Simulation summary

crystal & space group & case & functional & conduction band minimum below the vacuum level [eV] & measured \\
\hline
(001)-oriented Al2O3 surface & P21/c, #14 & film thickness 5.0 Å & PBEsol & 3.22 & Al2O3 (phase not stated): electron affinity 1.92 eV \\